Relaxed structures from a DFT study of these cases:
- a layer of atomic F on the Si-terminated tetragonal WSi2(112) surface; 4.8 F atoms/nm²
- subsurface interstitial F under the Si-terminated tetragonal WSi2(112) surface
- inward diffusion of F at the Si-terminated tetragonal WSi2(112) surface
- outward diffusion of F at the Si-terminated tetragonal WSi2(112) surface
- the transition state for diffusion of F into the Si-terminated tetragonal WSi2(112) surface

They can include metastable forms, forms that only their symmetry keeps from distorting, and reference structures, such as a clean host or a free molecule. Many lattices were held, and may come from another functional. Learned potentials proposed many of the starting structures, and made any amorphous part.

A slab (4 F, 48 Si and 20 W atoms), relaxed in rev-vdW-DF2 with the first 20 atoms held:
72
Lattice="9.1245 0 0 -4.5622 9.0855 0 0 0 24" pbc="T T F"
Si 2.281 3.577 5.5
Si 6.843 3.577 5.5
Si -2.281 8.12 5.5
Si 2.281 8.12 5.5
Si 0 2.423 6.17
Si 4.562 2.423 6.17
Si 0 6.966 6.17
Si 4.562 6.966 6.17
W 2.281 1.302 6.821
W 6.843 1.302 6.821
W -2.281 5.844 6.821
W 2.281 5.844 6.821
Si 0 0.18 7.473
Si 4.562 0.18 7.473
Si 0 4.723 7.473
Si 4.562 4.723 7.473
Si 2.281 3.569 8.143
Si 6.843 3.569 8.143
Si -2.281 8.111 8.143
Si 2.281 8.111 8.143
W 0 2.436 8.816
W 4.562 2.436 8.815
W 0 6.979 8.815
W 4.562 6.979 8.816
Si 2.281 1.299 9.417
Si 6.843 1.299 9.417
Si -2.282 5.842 9.417
Si 2.281 5.842 9.417
Si 0.002 0.152 10.119
Si 4.565 0.152 10.119
Si 0.002 4.695 10.119
Si 4.565 4.695 10.119
W 2.282 3.565 10.759
W 6.844 3.565 10.759
W -2.28 8.108 10.759
W 2.282 8.108 10.759
Si -0.001 2.445 11.472
Si 4.562 2.445 11.472
Si -0.001 6.988 11.472
Si 4.561 6.988 11.472
Si 2.283 1.291 12.102
Si 6.845 1.291 12.102
Si -2.279 5.834 12.102
Si 2.283 5.834 12.102
W 0.002 0.154 12.735
W 4.564 0.154 12.735
W 0.002 4.696 12.735
W 4.564 4.696 12.735
Si 2.284 3.543 13.349
Si 6.846 3.543 13.349
Si -2.279 8.086 13.349
Si 2.284 8.086 13.349
Si 0.002 2.461 14.28
Si 4.564 2.461 14.279
Si 0.002 7.004 14.279
Si 4.564 7.003 14.28
W 2.284 1.277 14.627
W 6.847 1.277 14.627
W -2.278 5.82 14.627
W 2.284 5.82 14.627
Si -0.001 0.216 15.355
Si 4.561 0.216 15.356
Si -0.001 4.759 15.355
Si 4.561 4.758 15.356
Si 2.259 3.478 15.949
Si 6.824 3.479 15.949
Si -2.302 8.021 15.949
Si 2.26 8.021 15.949
F 2.264 3.548 17.575
F 6.831 3.547 17.576
F -2.297 8.09 17.575
F 2.266 8.09 17.575

A slab (4 F, 48 Si and 20 W atoms), relaxed in rev-vdW-DF2 with the first 20 atoms held:
72
Lattice="9.1245 0 0 -4.5622 9.0855 0 0 0 24" pbc="T T F"
Si 2.281 3.577 5.5
Si 6.843 3.577 5.5
Si -2.281 8.12 5.5
Si 2.281 8.12 5.5
Si 0 2.423 6.17
Si 4.562 2.423 6.17
Si 0 6.966 6.17
Si 4.562 6.966 6.17
W 2.281 1.302 6.821
W 6.843 1.302 6.821
W -2.281 5.844 6.821
W 2.281 5.844 6.821
Si 0 0.18 7.473
Si 4.562 0.18 7.473
Si 0 4.723 7.473
Si 4.562 4.723 7.473
Si 2.281 3.569 8.143
Si 6.843 3.569 8.143
Si -2.281 8.111 8.143
Si 2.281 8.111 8.143
W -0.001 2.44 8.799
W 4.561 2.438 8.825
W -0.001 6.982 8.807
W 4.562 6.973 8.811
Si 2.284 1.297 9.429
Si 6.839 1.297 9.427
Si -2.281 5.847 9.424
Si 2.28 5.847 9.421
Si 0.001 0.137 10.091
Si 4.565 0.153 10.123
Si 0 4.717 10.133
Si 4.563 4.696 10.118
W 2.28 3.564 10.776
W 6.844 3.565 10.773
W -2.281 8.117 10.76
W 2.281 8.112 10.761
Si 0 2.4 11.342
Si 4.561 2.425 11.461
Si -0.001 6.994 11.465
Si 4.56 6.983 11.465
Si -2.259 5.84 12.097
Si 2.257 5.835 12.095
Si 2.245 1.304 12.166
Si 6.883 1.309 12.164
W 0.003 0.088 12.701
W 4.561 0.167 12.743
W 4.569 4.689 12.748
W -0.011 4.752 12.709
Si 2.378 3.54 13.342
Si 6.76 3.551 13.349
Si 2.272 8.09 13.347
Si -2.274 8.092 13.355
F 0.031 2.845 13.789
Si 4.561 6.944 14.147
Si 0.005 7.043 14.179
Si 4.56 2.449 14.311
W 2.258 5.791 14.644
W 2.312 1.249 14.747
W 6.817 1.266 14.72
W -2.255 5.791 14.682
Si -0.03 0.069 15.269
Si 4.583 0.173 15.384
Si 4.551 4.807 15.376
Si -0.027 2.453 15.524
Si 0.013 4.981 15.539
Si -2.274 8.006 15.862
Si 2.476 3.488 15.964
Si 6.582 3.461 15.98
Si 2.291 7.955 15.982
F 2.415 3.55 17.593
F 6.668 3.556 17.607
F 2.283 8.031 17.612

A slab (4 F, 48 Si and 20 W atoms), relaxed in rev-vdW-DF2 with the first 20 atoms held:
72
Lattice="9.1245 0 0 -4.5622 9.0855 0 0 0 24" pbc="T T F"
Si 2.281 3.577 5.5
Si 6.843 3.577 5.5
Si -2.281 8.12 5.5
Si 2.281 8.12 5.5
Si 0 2.423 6.17
Si 4.562 2.423 6.17
Si 0 6.966 6.17
Si 4.562 6.966 6.17
W 2.281 1.302 6.821
W 6.843 1.302 6.821
W -2.281 5.844 6.821
W 2.281 5.844 6.821
Si 0 0.18 7.473
Si 4.562 0.18 7.473
Si 0 4.723 7.473
Si 4.562 4.723 7.473
Si 2.281 3.569 8.143
Si 6.843 3.569 8.143
Si -2.281 8.111 8.143
Si 2.281 8.111 8.143
W 4.61 7.009 8.749
W 0.01 2.446 8.83
W 4.57 2.428 8.82
W -0.01 6.989 8.814
Si 2.289 1.313 9.429
Si 6.851 1.297 9.431
Si 2.213 5.819 9.363
Si -2.3 5.858 9.459
Si 0.037 0.22 10.141
Si 4.546 0.161 10.117
Si 4.595 4.609 10.103
Si 0.003 4.698 10.128
W 2.3 3.593 10.783
W 6.872 3.557 10.785
F 4.014 6.915 10.817
W -2.241 8.125 10.782
W 2.24 8.145 10.805
Si 4.578 2.434 11.498
Si 0.029 2.466 11.489
Si 0.021 6.98 11.485
Si 2.309 1.303 12.128
Si 6.862 1.304 12.136
Si -2.174 5.763 12.094
Si 2.246 5.795 12.225
Si 4.971 7.005 12.367
W 4.606 0.134 12.753
W 0.028 0.254 12.797
W 4.603 4.622 12.831
W 0.024 4.686 12.795
Si 2.313 3.523 13.393
Si 6.871 3.532 13.393
Si -2.176 8.125 13.43
Si 2.39 8.067 13.381
Si 4.594 2.419 14.294
Si 0.046 6.992 14.299
Si 0.026 2.493 14.351
W 2.299 1.254 14.71
W 6.88 1.264 14.677
W -2.266 5.821 14.714
W 2.302 5.795 14.731
Si 4.55 7.01 14.873
Si 4.605 0.222 15.399
Si 4.592 4.636 15.435
Si 0.02 4.742 15.432
Si 0.001 0.26 15.46
Si -2.173 8.044 15.906
Si 6.877 3.438 16.016
Si 2.315 3.455 16.018
Si 2.12 8.011 16.004
F 2.277 3.492 17.647
F 6.91 3.521 17.643
F 2.17 8.076 17.632

A slab (4 F, 48 Si and 20 W atoms), relaxed in rev-vdW-DF2 with the first 20 atoms held:
72
Lattice="9.1245 0 0 -4.5622 9.0855 0 0 0 24" pbc="T T F"
Si 2.281 3.577 5.5
Si 6.843 3.577 5.5
Si -2.281 8.12 5.5
Si 2.281 8.12 5.5
Si 0 2.423 6.17
Si 4.562 2.423 6.17
Si 0 6.966 6.17
Si 4.562 6.966 6.17
W 2.281 1.302 6.821
W 6.843 1.302 6.821
W -2.281 5.844 6.821
W 2.281 5.844 6.821
Si 0 0.18 7.473
Si 4.562 0.18 7.473
Si 0 4.723 7.473
Si 4.562 4.723 7.473
Si 2.281 3.569 8.143
Si 6.843 3.569 8.143
Si -2.281 8.111 8.143
Si 2.281 8.111 8.143
W 0.001 2.43 8.811
W 4.561 2.44 8.807
W -0.002 6.981 8.795
W 4.564 6.981 8.825
Si 2.281 1.304 9.424
Si 6.843 1.305 9.422
Si -2.285 5.84 9.428
Si 2.284 5.84 9.427
Si 0.001 0.154 10.121
Si 4.566 0.174 10.129
Si 0.002 4.676 10.09
Si 4.563 4.695 10.125
W 2.28 3.573 10.765
W 6.843 3.574 10.761
W -2.276 8.105 10.78
W 2.279 8.104 10.77
Si 0.002 6.938 11.33
Si 0 2.441 11.468
Si 4.559 2.455 11.469
Si 4.56 6.966 11.46
Si 2.306 1.297 12.104
Si 6.818 1.295 12.093
Si -2.244 5.847 12.171
Si 2.24 5.849 12.165
W 0.001 0.145 12.735
W 4.562 0.216 12.693
W -0.005 4.627 12.713
W 4.567 4.71 12.752
Si 2.291 3.546 13.355
Si 6.834 3.542 13.351
Si -2.389 8.091 13.352
Si 2.373 8.088 13.351
F -0.026 7.382 13.715
Si -0.01 2.396 14.155
Si 4.565 2.501 14.195
Si 4.565 6.996 14.303
W 6.824 1.253 14.642
W 2.301 1.251 14.676
W 2.308 5.81 14.715
W -2.303 5.786 14.755
Si 0.006 4.595 15.287
Si 0.006 0.272 15.383
Si 4.546 4.711 15.386
Si 4.587 0.426 15.524
Si 0.051 6.983 15.451
Si -2.325 8.027 15.838
Si 2.225 3.433 15.992
Si 6.816 3.401 15.988
Si 2.574 8.01 15.975
F 2.263 3.496 17.621
F 6.798 3.482 17.617
F 2.479 8.093 17.602

A slab (4 F, 48 Si and 20 W atoms), relaxed in rev-vdW-DF2 with the first 20 atoms held:
72
Lattice="9.1245 0 0 -4.5622 9.0855 0 0 0 24" pbc="T T F"
Si 2.281 3.577 5.5
Si 6.843 3.577 5.5
Si -2.281 8.12 5.5
Si 2.281 8.12 5.5
Si 0 2.423 6.17
Si 4.562 2.423 6.17
Si 0 6.966 6.17
Si 4.562 6.966 6.17
W 2.281 1.302 6.821
W 6.843 1.302 6.821
W -2.281 5.844 6.821
W 2.281 5.844 6.821
Si 0 0.18 7.473
Si 4.562 0.18 7.473
Si 0 4.723 7.473
Si 4.562 4.723 7.473
Si 2.281 3.569 8.143
Si 6.843 3.569 8.143
Si -2.281 8.111 8.143
Si 2.281 8.111 8.143
W 0.003 2.446 8.831
W 4.55 2.426 8.815
W 0.017 7.003 8.817
W 4.563 6.962 8.86
Si 2.275 1.312 9.439
Si 6.838 1.279 9.415
Si -2.237 5.863 9.351
Si 2.25 5.858 9.429
Si 4.422 4.648 9.973
Si 0.016 0.166 10.14
Si 4.546 0.187 10.146
Si -0.01 4.717 10.145
W 6.92 3.471 10.699
W 2.269 3.578 10.799
W -2.274 8.133 10.808
W 2.282 8.131 10.774
Si 0.103 7.026 11.417
Si -0.008 2.438 11.501
Si 4.582 2.508 11.53
Si 4.469 7.082 11.536
F 6.08 5.161 11.664
Si 2.275 1.326 12.145
Si 6.815 1.312 12.135
Si 2.257 5.841 12.135
Si -1.875 6.231 12.424
W -0.02 0.204 12.793
W 4.534 0.175 12.772
W -0.001 4.677 12.773
W 4.441 4.731 12.959
Si 2.266 3.547 13.408
Si 2.245 8.113 13.382
Si 6.834 3.527 13.455
Si -2.377 8.244 13.48
Si 4.518 2.494 14.34
Si 4.539 7.028 14.328
Si -0.038 2.486 14.364
Si -0.005 7.074 14.438
W 2.251 1.318 14.739
W 6.806 1.293 14.683
W 2.254 5.847 14.668
W -2.31 5.839 14.792
Si -0.06 0.232 15.42
Si 4.558 0.247 15.426
Si -0.043 4.762 15.413
Si 4.489 4.759 15.521
Si -2.287 8.097 15.94
Si 2.133 3.541 16.05
Si 2.324 8.025 16.005
Si 6.619 3.446 16.055
F 2.27 8.097 17.633
F 6.76 3.516 17.677
F 2.103 3.574 17.679

A slab (4 F, 48 Si and 20 W atoms), relaxed in rev-vdW-DF2 with the first 20 atoms held:
72
Lattice="9.1245 0 0 -4.5622 9.0855 0 0 0 24" pbc="T T F"
Si 2.281 3.577 5.5
Si 6.843 3.577 5.5
Si -2.281 8.12 5.5
Si 2.281 8.12 5.5
Si 0 2.423 6.17
Si 4.562 2.423 6.17
Si 0 6.966 6.17
Si 4.562 6.966 6.17
W 2.281 1.302 6.821
W 6.843 1.302 6.821
W -2.281 5.844 6.821
W 2.281 5.844 6.821
Si 0 0.18 7.473
Si 4.562 0.18 7.473
Si 0 4.723 7.473
Si 4.562 4.723 7.473
Si 2.281 3.569 8.143
Si 6.843 3.569 8.143
Si -2.281 8.111 8.143
Si 2.281 8.111 8.143
W -0.009 2.448 8.816
W 4.61 2.467 8.755
W 0.008 6.97 8.82
W 4.571 6.987 8.831
Si 2.214 1.277 9.367
Si 2.288 5.839 9.431
Si -2.273 5.856 9.427
Si 6.824 1.315 9.459
Si 4.595 0.068 10.103
Si 0.001 0.159 10.129
Si -0.019 4.701 10.118
Si 4.602 4.762 10.14
F 4.02 2.378 10.824
W 2.246 3.603 10.811
W 6.882 3.582 10.784
W -2.265 8.137 10.773
W 2.309 8.097 10.782
Si 0.025 2.44 11.488
Si 0.016 6.972 11.488
Si 4.587 7.007 11.481
Si 6.948 1.225 12.09
Si 2.298 5.847 12.137
Si -2.254 5.851 12.122
Si 2.254 1.25 12.236
Si 4.957 2.452 12.409
W 0.03 0.145 12.79
W 4.586 0.068 12.817
W 0.043 4.68 12.763
W 4.591 4.799 12.804
Si 2.393 3.522 13.387
Si 6.939 3.595 13.411
Si -2.249 8.068 13.392
Si 2.305 8.076 13.394
Si 0.041 2.45 14.316
Si 0.026 6.954 14.259
Si 4.57 7.034 14.296
W 6.852 1.293 14.667
W -2.266 5.797 14.715
W 2.316 5.807 14.677
W 2.301 1.251 14.766
Si 4.568 2.484 14.95
Si 4.598 0.097 15.422
Si -0.034 0.206 15.429
Si 0.034 4.765 15.401
Si 4.573 4.823 15.474
Si -2.373 8.018 15.875
Si 2.137 3.492 16.011
Si 7.006 3.453 16.008
Si 2.22 7.985 16.012
F 2.183 3.542 17.639
F 6.958 3.511 17.634
F 2.295 8.07 17.639

A slab (4 F, 48 Si and 20 W atoms), relaxed in rev-vdW-DF2 with the first 20 atoms held:
72
Lattice="9.1245 0 0 -4.5622 9.0855 0 0 0 24" pbc="T T F"
Si 2.281 3.577 5.5
Si 6.843 3.577 5.5
Si -2.281 8.12 5.5
Si 2.281 8.12 5.5
Si 0 2.423 6.17
Si 4.562 2.423 6.17
Si 0 6.966 6.17
Si 4.562 6.966 6.17
W 2.281 1.302 6.821
W 6.843 1.302 6.821
W -2.281 5.844 6.821
W 2.281 5.844 6.821
Si 0 0.18 7.473
Si 4.562 0.18 7.473
Si 0 4.723 7.473
Si 4.562 4.723 7.473
Si 2.281 3.569 8.143
Si 6.843 3.569 8.143
Si -2.281 8.111 8.143
Si 2.281 8.111 8.143
W 0.003 2.436 8.829
W 4.565 2.438 8.814
W -0.015 6.986 8.837
W 4.571 6.981 8.812
Si 2.284 1.301 9.425
Si 6.844 1.295 9.41
Si -2.279 5.843 9.423
Si 2.276 5.843 9.415
Si -0.005 0.157 10.111
Si 4.567 0.163 10.116
Si 0.007 4.703 10.133
Si 4.57 4.691 10.114
W 2.295 3.575 10.775
W 6.859 3.563 10.77
W -2.277 8.107 10.813
W 2.283 8.105 10.76
Si 4.524 6.959 11.392
Si 0.015 2.438 11.48
Si 4.577 2.441 11.452
Si -0.024 7.004 11.499
Si 2.343 1.337 12.135
Si 6.83 1.284 12.083
Si -2.257 5.763 12.106
Si 2.264 5.837 12.106
W 0.04 0.114 12.739
W 4.632 0.194 12.709
W 0.014 4.693 12.773
W 4.571 4.72 12.76
F -2.637 8.066 12.932
Si 6.866 3.497 13.342
Si 2.281 3.55 13.355
Si 2.309 8.088 13.353
Si 4.522 6.933 14.051
Si 4.574 2.417 14.206
Si -0.013 6.967 14.166
Si 0.011 2.496 14.353
W 6.891 1.236 14.616
W 2.274 1.309 14.667
W -2.318 5.664 14.721
W 2.295 5.827 14.678
Si 0.05 0.162 15.363
Si 4.557 0.266 15.352
Si 4.519 4.605 15.358
Si 0.011 4.757 15.417
Si -2.021 8.016 15.416
Si 2.217 3.438 15.982
Si 6.889 3.391 15.982
Si 2.001 8.039 15.978
Si 4.685 6.861 16.483
F 2.235 3.533 17.61
F 6.86 3.463 17.61
F 1.936 8.123 17.608

A slab (4 F, 48 Si and 20 W atoms), relaxed in rev-vdW-DF2 with the first 20 atoms held:
72
Lattice="9.1245 0 0 -4.5622 9.0855 0 0 0 24" pbc="T T F"
Si 2.281 3.577 5.5
Si 6.843 3.577 5.5
Si -2.281 8.12 5.5
Si 2.281 8.12 5.5
Si 0 2.423 6.17
Si 4.562 2.423 6.17
Si 0 6.966 6.17
Si 4.562 6.966 6.17
W 2.281 1.302 6.821
W 6.843 1.302 6.821
W -2.281 5.844 6.821
W 2.281 5.844 6.821
Si 0 0.18 7.473
Si 4.562 0.18 7.473
Si 0 4.723 7.473
Si 4.562 4.723 7.473
Si 2.281 3.569 8.143
Si 6.843 3.569 8.143
Si -2.281 8.111 8.143
Si 2.281 8.111 8.143
W 0 2.438 8.825
W 4.562 2.44 8.8
W 0.001 6.973 8.811
W 4.563 6.983 8.808
Si 2.278 1.297 9.428
Si 6.845 1.297 9.427
Si -2.282 5.847 9.423
Si 2.282 5.846 9.422
Si 4.565 0.138 10.09
Si 0.001 0.153 10.122
Si 0.001 4.696 10.119
Si 4.566 4.716 10.133
W 2.281 3.563 10.776
W 6.846 3.566 10.773
W -2.279 8.116 10.759
W 2.282 8.113 10.759
Si 4.562 2.402 11.344
Si 0 2.425 11.461
Si 0.002 6.983 11.465
Si 4.564 6.994 11.461
Si -2.301 5.841 12.098
Si 2.31 5.835 12.095
Si 2.319 1.305 12.166
Si 6.806 1.308 12.162
W 4.56 0.088 12.702
W 0.004 0.166 12.74
W -0.003 4.689 12.75
W 4.575 4.752 12.708
Si 2.186 3.54 13.344
Si 6.932 3.552 13.347
Si 2.292 8.089 13.346
Si -2.284 8.092 13.361
F 4.542 2.85 13.798
Si 0.001 6.943 14.148
Si 4.561 7.04 14.171
Si 0.006 2.451 14.313
W 2.308 5.793 14.645
W 2.254 1.25 14.746
W 6.874 1.265 14.716
W -2.302 5.789 14.682
Si 4.585 0.074 15.27
Si -0.02 0.172 15.381
Si 0.013 4.803 15.378
Si 4.594 2.457 15.532
Si 4.551 4.989 15.549
Si -2.326 8.004 15.868
Si 2.091 3.49 15.965
Si 7.099 3.46 15.976
Si 2.226 7.961 15.981
F 2.162 3.546 17.595
F 7.006 3.552 17.603
F 2.254 8.048 17.61

A slab (4 F, 48 Si and 20 W atoms), relaxed in rev-vdW-DF2 with the first 20 atoms held:
72
Lattice="9.1245 0 0 -4.5622 9.0855 0 0 0 24" pbc="T T F"
Si 2.281 3.577 5.5
Si 6.843 3.577 5.5
Si -2.281 8.12 5.5
Si 2.281 8.12 5.5
Si 0 2.423 6.17
Si 4.562 2.423 6.17
Si 0 6.966 6.17
Si 4.562 6.966 6.17
W 2.281 1.302 6.821
W 6.843 1.302 6.821
W -2.281 5.844 6.821
W 2.281 5.844 6.821
Si 0 0.18 7.473
Si 4.562 0.18 7.473
Si 0 4.723 7.473
Si 4.562 4.723 7.473
Si 2.281 3.569 8.143
Si 6.843 3.569 8.143
Si -2.281 8.111 8.143
Si 2.281 8.111 8.143
W 0 2.433 8.804
W 4.563 2.44 8.818
W 0.001 6.981 8.802
W 4.559 6.977 8.8
Si 2.285 1.297 9.422
Si 6.84 1.298 9.422
Si -2.283 5.84 9.414
Si 2.282 5.839 9.413
Si 0.001 0.151 10.107
Si 4.562 0.169 10.132
Si 0.003 4.692 10.113
Si 4.567 4.69 10.125
W 2.278 8.105 10.75
W 2.272 3.563 10.751
W 6.859 3.565 10.753
W -2.281 8.106 10.752
Si -0.004 6.982 11.443
Si 4.564 6.985 11.431
Si 0.007 2.447 11.461
Si 4.563 2.464 11.546
Si 2.281 1.284 12.087
Si 6.842 1.287 12.105
Si -2.257 5.822 12.094
Si 2.268 5.812 12.085
W 4.55 0.115 12.722
W 0.009 0.153 12.716
W 0.007 4.687 12.732
W 4.573 4.77 12.699
Si 2.25 8.083 13.341
Si 2.489 3.481 13.389
Si 6.678 3.484 13.38
Si -2.256 8.092 13.423
Si -0.002 6.949 14.108
Si 4.553 7.029 14.088
Si 0.015 2.48 14.191
W 6.973 1.221 14.629
W -2.322 5.75 14.645
W 2.317 5.786 14.626
W 2.218 1.246 14.659
Si 4.627 1.316 15.067
Si -0.004 4.825 15.31
Si 0.02 0.148 15.365
Si 4.546 4.986 15.5
Si 1.951 3.446 15.942
Si 7.15 3.382 15.948
Si 2.366 7.99 15.926
Si -2.561 7.922 15.963
F 4.543 3.725 16.612
Si 3.203 0.631 17.003
F 2.243 8.04 17.55
F 1.897 3.521 17.571
F 7.176 3.457 17.571

A slab (4 F, 48 Si and 20 W atoms), relaxed in rev-vdW-DF2 with the first 20 atoms held:
72
Lattice="9.1245 0 0 -4.5622 9.0855 0 0 0 24" pbc="T T F"
Si 2.281 3.577 5.5
Si 6.843 3.577 5.5
Si -2.281 8.12 5.5
Si 2.281 8.12 5.5
Si 0 2.423 6.17
Si 4.562 2.423 6.17
Si 0 6.966 6.17
Si 4.562 6.966 6.17
W 2.281 1.302 6.821
W 6.843 1.302 6.821
W -2.281 5.844 6.821
W 2.281 5.844 6.821
Si 0 0.18 7.473
Si 4.562 0.18 7.473
Si 0 4.723 7.473
Si 4.562 4.723 7.473
Si 2.281 3.569 8.143
Si 6.843 3.569 8.143
Si -2.281 8.111 8.143
Si 2.281 8.111 8.143
W 0.001 2.438 8.814
W 4.561 2.438 8.814
W -0.001 6.981 8.812
W 4.562 6.981 8.81
Si 2.28 1.302 9.419
Si 6.842 1.301 9.415
Si -2.281 5.845 9.419
Si 2.28 5.842 9.416
Si 0.001 0.159 10.114
Si 4.563 0.158 10.114
Si 0.002 4.695 10.112
Si 4.564 4.696 10.111
W 2.278 3.565 10.777
W 6.846 3.566 10.754
W -2.281 8.117 10.755
W 2.28 8.109 10.752
Si 0.005 2.455 11.475
Si 4.554 2.452 11.469
Si 0.003 6.991 11.469
Si 4.559 6.99 11.463
Si 2.283 1.3 12.109
Si 6.843 1.295 12.084
Si -2.28 5.843 12.097
Si 2.287 5.82 12.07
W 0.01 0.162 12.737
W 4.552 0.161 12.738
W -0.004 4.709 12.749
W 4.57 4.709 12.722
Si 6.851 3.542 13.333
Si -2.274 8.101 13.347
Si 2.276 8.103 13.327
Si 2.271 3.557 13.448
Si 0.002 2.434 14.229
Si 4.547 2.454 14.237
Si 4.559 7.016 14.231
Si 0.001 6.996 14.255
W 6.838 1.277 14.611
W -2.289 5.824 14.649
W 2.303 5.845 14.61
W 2.288 1.239 14.667
Si -0.046 0.211 15.348
Si 4.592 0.197 15.343
Si -0.115 4.673 15.344
Si 4.54 4.732 15.309
Si -2.361 8.012 15.831
Si 2.254 8.005 15.936
Si 6.55 3.436 15.957
Si 2.001 4.305 16.457
F 2.26 2.621 16.556
F 6.61 3.51 17.585
F 2.262 8.093 17.565
F 1.988 4.579 18.042

A slab (4 F, 48 Si and 20 W atoms), relaxed in rev-vdW-DF2 with the first 20 atoms held:
72
Lattice="9.1245 0 0 -4.5622 9.0855 0 0 0 24" pbc="T T F"
Si 2.281 3.577 5.5
Si 6.843 3.577 5.5
Si -2.281 8.12 5.5
Si 2.281 8.12 5.5
Si 0 2.423 6.17
Si 4.562 2.423 6.17
Si 0 6.966 6.17
Si 4.562 6.966 6.17
W 2.281 1.302 6.821
W 6.843 1.302 6.821
W -2.281 5.844 6.821
W 2.281 5.844 6.821
Si 0 0.18 7.473
Si 4.562 0.18 7.473
Si 0 4.723 7.473
Si 4.562 4.723 7.473
Si 2.281 3.569 8.143
Si 6.843 3.569 8.143
Si -2.281 8.111 8.143
Si 2.281 8.111 8.143
W 4.564 2.455 8.712
W -0.008 2.435 8.81
W -0.011 6.959 8.804
W 4.575 6.979 8.845
Si 2.316 1.341 9.45
Si 6.798 1.334 9.434
Si -2.296 5.833 9.433
Si 2.294 5.835 9.418
Si 4.572 0.078 9.996
Si 0.02 0.16 10.103
Si 0.005 4.698 10.121
Si 4.543 4.609 10.168
W 2.198 3.622 10.755
W 6.872 3.573 10.811
W -2.242 8.132 10.798
W 2.273 8.118 10.758
Si 0.027 6.966 11.45
F 4.249 1.882 11.464
Si 0.006 2.47 11.472
Si 4.577 7.003 11.466
Si 7.007 1.212 12.027
Si 2.151 1.289 12.147
Si -2.258 5.861 12.126
Si 2.321 5.851 12.111
Si 5.234 2.534 12.73
W 4.555 0.037 12.806
W 0.002 0.156 12.781
W 0.054 4.717 12.787
W 4.605 4.84 12.829
Si 2.401 3.546 13.332
Si -2.271 8.089 13.397
Si 2.265 8.088 13.374
Si 7.064 3.694 13.484
Si 0.03 6.972 14.202
Si 0.06 2.476 14.31
Si 4.565 7.052 14.285
W 6.834 1.337 14.649
W 2.308 1.272 14.696
W -2.267 5.847 14.747
W 2.311 5.822 14.668
Si 4.525 2.499 15.067
Si 4.611 0.092 15.388
Si -0.037 0.231 15.408
Si 0.04 4.805 15.422
Si 4.567 4.861 15.492
Si -2.269 8.071 15.895
Si 2.133 3.505 15.971
Si 7.026 3.483 16.038
Si 2.292 8.004 15.997
F 2.167 3.496 17.602
F 2.33 8.107 17.624
F 6.972 3.517 17.663

A slab (4 F, 48 Si and 20 W atoms), relaxed in rev-vdW-DF2 with the first 20 atoms held:
72
Lattice="9.1245 0 0 -4.5622 9.0855 0 0 0 24" pbc="T T F"
Si 2.281 3.577 5.5
Si 6.843 3.577 5.5
Si -2.281 8.12 5.5
Si 2.281 8.12 5.5
Si 0 2.423 6.17
Si 4.562 2.423 6.17
Si 0 6.966 6.17
Si 4.562 6.966 6.17
W 2.281 1.302 6.821
W 6.843 1.302 6.821
W -2.281 5.844 6.821
W 2.281 5.844 6.821
Si 0 0.18 7.473
Si 4.562 0.18 7.473
Si 0 4.723 7.473
Si 4.562 4.723 7.473
Si 2.281 3.569 8.143
Si 6.843 3.569 8.143
Si -2.281 8.111 8.143
Si 2.281 8.111 8.143
W 0 2.438 8.824
W 4.561 2.44 8.798
W 0.001 6.973 8.811
W 4.563 6.983 8.807
Si 2.278 1.297 9.429
Si 6.846 1.298 9.427
Si -2.281 5.848 9.423
Si 2.281 5.846 9.42
Si 4.566 0.138 10.091
Si 0.001 0.154 10.123
Si 0.001 4.696 10.118
Si 4.565 4.717 10.133
W 2.284 3.564 10.777
W 6.845 3.566 10.772
W -2.279 8.116 10.759
W 2.283 8.112 10.759
Si 4.562 2.401 11.342
Si 0 2.426 11.461
Si 0.002 6.983 11.464
Si 4.563 6.995 11.464
Si -2.301 5.84 12.097
Si 2.309 5.835 12.093
Si 2.32 1.305 12.168
Si 6.807 1.309 12.163
W 4.561 0.087 12.7
W 0.004 0.166 12.742
W -0.004 4.691 12.747
W 4.575 4.753 12.705
Si 2.186 3.54 13.345
Si 6.929 3.552 13.348
Si 2.291 8.091 13.347
Si -2.287 8.094 13.356
F 4.533 2.845 13.789
Si 0.005 6.946 14.146
Si 4.563 7.044 14.175
Si 0.004 2.453 14.314
W 2.309 5.793 14.643
W 2.252 1.252 14.749
W 6.873 1.268 14.717
W -2.302 5.793 14.681
Si 4.598 0.071 15.269
Si -0.016 0.177 15.381
Si 0.012 4.807 15.375
Si 4.59 2.455 15.527
Si 4.553 4.981 15.533
Si -2.279 8.005 15.864
Si 2.076 3.49 15.968
Si 7.092 3.466 15.976
Si 2.289 7.959 15.981
F 2.142 3.559 17.597
F 7.014 3.566 17.603
F 2.306 8.029 17.611
